Calculated properties

substitutional B impurity (Ga or In site) at the In$_{0.25}$Ga$_{0.75}$As/GaAs(001) interface, 1.56·10¹⁴ at./cm² by hybrid DFT (HSE06) -> ΔE$_{seg}$ (GaAs bulk → interface) -0.08 eV, ΔE$_{seg}$ (In$_{0.25}$Ga$_{0.75}$As bulk → interface) 0.03 eV, E(dopant in In$_{0.25}$Ga$_{0.75}$As) − E(dopant in GaAs) -0.11 eV, band offset shift (In$_{0.25}$Ga$_{0.75}$As − GaAs) 0.00 eV
Pbca HfO2(011) on Fm-3m Ag(111) by r2SCAN+rVV10 (remark: this method missed its lab check) -> zero-frequency relative permittivity of the film in the normal direction 20.0